Simulation summary

PBE0-D3(BJ)//ωB97X-D3(BJ) gives the gas-phase dissociative electron attachment e⁻ + Co(NH2)(chd) → Co(chd)⁻ + NH2 (chd: 1,3-cyclohexadiene) (remark: not checked against measurements; a ground state's spin is unsure) a thermochemical onset at 0 K of 2.91 eV.

r²SCAN+rVV10 gives a free-standing (001) film of 6 cation layers cut from polar orthorhombic (Pca21) Hf0.5Zr0.5O2 (polar axis c, Hf and Zr in alternate planes, with 1 × (O added as a peroxide) on each face per 26 Å² cell, faces named by its polarization as cut) (remark: not checked against measurements; the film left that phase as it relaxed, and what it became depends on the search) an average bond length of 2-fold coordinated O at the positive polar surface of 2.03 Å, an average Bader charge of 2-fold coordinated O on the positive polar surface of -1.26 e, an average bond length of 3-fold coordinated O at the positive polar surface of 2.05 Å, an average Bader charge of 3-fold coordinated O on the positive polar surface of -1.27 e, an average bond length of 4-fold coordinated O at the positive polar surface of 2.24 Å and an average Bader charge of 4-fold coordinated O on the positive polar surface of -1.36 e.

rev-vdW-DF2 predicts that atomic Br adsorbed on bare W(110) (coverage 0.88 per nm²) has a closest bonding distance of adsorbate Br to surface W of 2.64 Å.

r²SCAN+rVV10 predicts that the reaction HfCp(NMe2)3 → C11H22HfN3* + H* (by C-H scission; HfCp(NMe2)3 = (cyclopentadienyl)tris(dimethylamido)hafnium) at a full inhibitor layer of pivalic acid (bound by tBuCOOH → C5H9O2* + ½ H2; 3.4 per nm²) on bare Cu(111) (1.48 nm² cell) (remark: an unconfirmed saddle; the inhibitors move aside, over an unknown barrier) has a q_Bader of the reacting Cu atom at the transition state of 0.04 e, a q_Bader of the reacting C atom at the transition state of 0.60 e and a q_Bader of the reacting H atom at the transition state of -0.22 e.

r²SCAN+rVV10 predicts that the etch step (*O)3Si(CH3) + HF(g) + NH3(g) → (*O)2SiF(CH3) + *OH + NH3(g) (HF breaking the Si-O back bond, with NH3 as the proton's relay) on amorphous SiO2 with 4.1 Si-CH3 per nm² (at the Si that starts bonded to O at 1.62, O at 1.64, O at 1.67 and C at 1.85 Å, whose 1.62 Å bond breaks, 1.45 nm² cell) (remark: not checked against measurements; one patch of a glass that a learned potential made; one site of one small amorphous model) has an E_coads (both molecules before reaction, negative when bound) of -1.14 eV and an overall reaction energy at the best site identified (reactants and products both separated) of -2.15 eV.

RPBE on r²SCAN geometries predicts that Al at the W position (AlW) in WSi2 (I4/mmm, #139) (remark: not checked against measurements; may not be converged with the cell's size) has a dissolution energy of Al with elemental bulk Al and W as reference states of 3.09 eV.

HSE06 on r²SCAN geometries predicts that an O atom (bonded to 1 In and 3 Zn; 3.84 Å from the defect) at interstitial H (charge -1; as a hydroxyl; nearest metals Zn at 2.7 Å, In at 2.7 Å, In at 2.8 Å, Zn at 2.8 Å and In at 3.0 Å) in amorphous In-Zn-O with In:Zn = 1:1 (remark: such values missed their lab check; a learned potential made the glass; it may ionize in a larger cell; metals trap two of the electrons, and in HSE06 such forms are almost never as stable as charge +1; includes a lasting rearrangement of the glass) has a C_Q(¹⁷O) of -1.80 MHz.

unimolecular rate theory on r²SCAN-D4//PBE0-D3(BJ) gives gaseous Cu(Me-amd) (10 Pa in 100 Pa of N2, Me-amd: N,N'-dimethylacetamidinate) (remark: the same calculation in ωB97M-V missed its lab check on main-group rates; the vapour is mostly oligomers, which may decompose faster; faster routes may be missing) a log10 of an upper bound on the total one-step unimolecular decomposition rate by way of monomers in s⁻¹ at 100 °C of -29.9, a log10 of an upper bound on the total one-step unimolecular decomposition rate by way of monomers in s⁻¹ at 200 °C of -18.3, a log10 of an upper bound on the total one-step unimolecular decomposition rate by way of monomers in s⁻¹ at 300 °C of -10.8, a log10 of an upper bound on the total one-step unimolecular decomposition rate by way of monomers in s⁻¹ at 400 °C of -5.9 and a temperature at which an upper bound on the total one-step unimolecular decomposition rate by way of monomers reaches 0.01 s⁻¹ of 525 °C.

r²SCAN on HSE06 geometries predicts that a C–Cr defect pair (C_{Si}–Cr_{i}) in Si-I (charge 0, spin 2, about Cs symmetry, nucleus: Si with 4 Si at 2.35 to 2.38 Å, 5.02 Å from the atom with the most spin, mean of 2 alike) has a spin-up minus spin-down electron count in the atom's Voronoi cell of 0.015 electrons.

optB88-vdW//rev-vdW-DF2 predicts that SiClN(C(CH3)(NCH3))(CH3) on the CoSi(100) surface terminated by both Co and Si (remark: the same calculation in rev-vdW-DF2 missed its lab check) has a ΔE_form against gas-phase CH4, NH3, SiH4, HCl and H2 of 1.21 eV.

rev-vdW-DF2 with spin-orbit coupling gives a 5-layer stack of WS2 in AbA CaC AbA BaB AbA stacking (sites lettered from the bottom, anions in capitals) (remark: not checked against measurements) a VBM at Γ relative to the vacuum level above of -5.373 eV, a proportion of the valence-band-edge state localised in layer 1 from the bottom of 4 %, a proportion of the valence-band-edge state localised in layer 2 from the bottom of 21 %, a proportion of the valence-band-edge state localised in layer 3 from the bottom of 38 %, a proportion of the valence-band-edge state localised in layer 4 from the bottom of 29 % and a proportion of the valence-band-edge state localised in layer 5 from the bottom of 7 %.

rev-vdW-DF2//r²SCAN+rVV10 predicts that the etch reaction Rh(s) + 2 HCOOH(g) → Rh(HCOO)2(g) + H2(g) of bulk rhodium (Fm-3m) (remark: only r2SCAN+rVV10 has a lab check's verdict) has a total reaction energy per atom removed of 3.20 eV.

r²SCAN gives an O atom (bonded to 4 Zn; 3.44 Å from the defect) at an O vacancy (charge 0; the missing O was bonded to 1 Ga and 2 Zn; nearest metals Ga at 1.6 Å, Zn at 1.7 Å, Zn at 2.4 Å, Zn at 2.8 Å and Zn at 2.8 Å) in amorphous Ga-Zn oxide (Ga:Zn = 1:5) (remark: such values missed their lab check; a learned potential made the glass) a C_Q(¹⁷O) of -2.28 MHz and an asymmetry parameter of the nuclear quadrupole interaction of 0.61.

PBEsol gives the polar o-phase of ZrO2 (space group Pca2_1) doped with Mo at 6.25% of cation sites and charge-balanced by vacancies on 3.12% of cation sites (all stresses relaxed to zero, one SQS model Zr29Mo2O64, homogeneous (not domain-wall) switching with polar and spacer layers swapped) (remark: not checked against measurements; the saddle didn't fully converge; another path to the same state is lower) a ferroelectric switching barrier of 91.9 meV per formula unit.

rev-vdW-DF2 predicts that HfF4 adsorbed on Mo(110)-(2×1)-O with 0.5 ML O in threefold hollows (adsorbed as the whole molecule, 0.89 per square nanometre) has a closest bonding distance of adsorbate Hf to surface O of 2.27 Å.

PBE0-D3(BJ)//ωB97X-D3(BJ) predicts that gaseous TiCp (name: (cyclopentadienyl)titanium) (remark: the doublet is spin-contaminated, so the true gap may differ much; a ground state's spin is unsure) has a doublet–quartet electronic energy gap (ED − EQ) of 0.26 eV.

HISS predicts that H at an interstitial site in amorphous In-Ga oxide (In:Ga = 2:1 at. ratio) (mean across sites) (remark: a learned potential made the glass; not checked against measurements; some of its traps are shallow in r2SCAN, and may ionise in a larger cell) has a trap depth Ec − Et (1+/1−) of -0.62 eV and a thermodynamic transition level ε(+1/-1) measured downwards from the CBM, after any downhill hop in each charge state of -0.64 eV.

transition-state theory on optB88-vdW//r²SCAN+rVV10 predicts that the reaction HfCp2Me2 → C12H15Hf* + H* (by C-H scission; HfCp2Me2 = bis(cyclopentadienyl)dimethylhafnium) on Ru(0001) (clean surface) (1.01 nm² supercell, gas pressure 10 Pa) (remark: r2SCAN+rVV10 missed its lab check on sticking probabilities; a lower path may exist; assumes that the H is carried off; with estimated vibrations) has a lg(r_net / s⁻¹) per site, competing pathways excluded, T = 150 °C of 4.1, a lg(r_net / s⁻¹) per site, competing pathways excluded, T = 250 °C of 4.1, a lg(r_net / s⁻¹) per site, competing pathways excluded, T = 350 °C of 4.1 and a lg(r_net / s⁻¹) per site, competing pathways excluded, T = 450 °C of 4.0.

r²SCAN+rVV10 predicts that NH3(ads) on surface-fluorinated monoclinic-phase HfO2(-111) with 18.3 F per 100 Å² (adsorbed as the whole molecule, 0.76 per square nanometre) (remark: not checked against measurements; the surface is metastable, as it has a lower form; a bond of the surface opens) has a ΔE_ads (negative means binding) of -1.42 eV.

HISS gives N on O's site in amorphous In-Ga oxide (In:Ga = 1:5) (at an O site originally bonded to Ga at 1.82 Å, Ga at 1.85 Å, In at 2.13 Å) (remark: a learned potential made the glass; not checked against measurements, and a related check on crystals missed; one site in one model) a reaction energy for filling the oxygen vacancy with ½N2 (charge state 0 → -1, Fermi level at the CBM, negative if favorable) of -1.29 eV and a reaction energy for filling the oxygen vacancy with ½N2 (charge state +2 → -1, Fermi level at the CBM, negative if favorable) of -3.89 eV.

r²SCAN gives a N–vacancy defect pair (NO–VO) in β-Ga2O3 (charge-state-specific ground-state geometry) (remark: the supercell may bias an open shell's anisotropy; not checked against measurements) a biaxial strain coefficient of the formation energy ((001) plane, tensile strain positive) in charge state +2, Fermi energy at the valence-band maximum of -87 meV/% and a strain coefficient of the formation energy for uniaxial stress along [100], tension positive, charge state q = +2, EF = VBM of 0 meV/%.

r²SCAN-D4/SMD//B3LYP-D4 predicts that the aqueous-phase reaction of HF2⁻ with Si(OH)F2-SiH3 (Si cluster model) that breaks the Si-Si bond (3 additional explicit water molecules, 1 M etchant, associative mechanism) (remark: this method missed its lab check) has a Gibbs free energy change ΔG from the free reactants to the 3rd intermediate (bond broken, central atom bearing a new group) at 25 °C of 16.8 kJ/mol, a Gibbs energy of the fourth intermediate relative to the separated reactants (with the bond broken and a new group on the center, 25 °C) of 20.9 kJ/mol and a Gibbs energy ΔG of the post-reactive complex relative to the reactants at infinite separation (25 °C) of -129.0 kJ/mol.

LDA predicts that wurtzite GaN with Y on 33.3% of the cation sites ((0001) film at +1% biaxial strain, one quasi-random Ga32Y16N48 cell) (remark: the same calculation in r2SCAN+rVV10 missed its lab check) has an ordinary component of the high-frequency dielectric tensor, E ⊥ c of 6.53 and an electronic contribution-only relative permittivity ε∞,33, 3 ∥ c of 6.54.

r²SCAN-D4//ωB97X-D3(BJ) gives the gas-phase dissociation Y(OH)3 → Y(OH)2 + OH (remark: not checked against measurements) a 0 K bond dissociation energy of 5.15 eV.

r²SCAN+rVV10 predicts that one Ne atom in amorphous Al2O3 (at one cell's lowest site, centred 2.51 Å from the nearest atom of the undisturbed glass, closest contact Ne to O 2.57 Å, at rest) (remark: a learned potential made the glass) has a highest harmonic eigenfrequency of the guest with the glass immobilised of 220 cm-1, a guest harm. vib. freq. (2nd highest, glass fixed) of 180 cm-1 and a rigid-host harmonic frequency ω of guest mode 3 (in descending order of frequency) of 140 cm-1.

ωB97M-V//ωB97X-D3(BJ) gives gaseous P2 (name: diphosphorus) a P 3p contribution to the orbital occupied by the extra electron at the optimized anion geometry of 96 %, a share of the attached electron's orbital in the relaxed anion not accounted for by the isolated atoms' occupied shells of 4 % and a r_rms (added-electron orbital, anion at its optimized geometry) of 2.1 Å.

LDA predicts that Y–Ce co-doped polar o-phase HfO2 (Pca2_1) with Y on 6.25% and Ce on 3.12% of cation sites, compensated by vacancies on 1.56% of O sites (zero stress, one Hf29Y2CeO63 special quasirandom structure (SQS)) has a lattice constant a of 5.199 Å, a b-axis length of 5.005 Å and a lattice constant c of 5.038 Å.

transition-state theory on rev-vdW-DF2//r²SCAN+rVV10 predicts that tricarbonyl(2,3-dimethylbutadiene)ruthenium adsorbed on a full inhibitor layer of trimethoxy(propyl)silane (bound by Si(nPr)(OMe)3 → SiC5H13O2* + CH3O*; 1.7 per nm²) on clean TiN(100) (1.78 nm² supercell, gas pressure 10 Pa) (remark: not checked against measurements; its electronic state is in doubt; with estimated vibrations) has a log10(equilibrium coverage) of the molecularly adsorbed species at 250 °C, as a fraction of sites and with reactions neglected of -10.7.

CCSD(T)//ωB97X-D3(BJ) predicts that the gas-phase dissociative ionization e⁻ + Si(OH)2(OMe) → Si(OH)2 + OCH3⁺ (rearranged) + 2 e⁻ (remark: not checked against measurements) has a thermochemical onset at 0 K of 10.01 eV.

PBEsol on rescaled r²SCAN geometries (VASP) gives In_Al at the (111) intrinsic stacking fault in AlP (F-43m, #216) (net charge 0 e) (remark: not checked against measurements) an E_seg at the site nearest the fault plane, negative for binding of -0.009 eV and a minimum segregation energy among sites near the fault, negative if attractive of -0.015 eV.

LAK on r²SCAN geometries predicts that an O atom (bonded to 3 In and 1 Ga; 2.89 Å from the defect) at interstitial H (charge -1; as a hydroxyl; nearest metals Zn at 2.5 Å, Ga at 2.6 Å, Ga at 2.6 Å, Zn at 2.7 Å and In at 3.0 Å) in amorphous form of InGaZnO4 (remark: such values missed their lab check; a learned potential made the glass; it may ionize in a larger cell; metals trap two of the electrons, and in HSE06 such forms are almost never as stable as charge +1; includes a lasting rearrangement of the glass) has a C_Q(¹⁷O) of -2.17 MHz.

r²SCAN+rVV10 predicts that SF6 on an otherwise clean Pt(111) surface (adsorbed as the whole molecule, 0.94 per square nanometre) has a slab deformation energy of 0.00 eV, a deformation energy of the adsorbate of 0.00 eV, an interaction energy between the deformed adsorbate and the deformed surface of -0.32 eV and an adsorption energy contribution from nonlocal vdW correlation of -0.26 eV.